germanane (GeH) (space group P3̄m1), at the lattice parameters of SiH | r²SCAN+rVV10 (remark: doubtful: two programs disagree under rev-vdW-DF2) | calculated smallest direct gap: 1.984 eV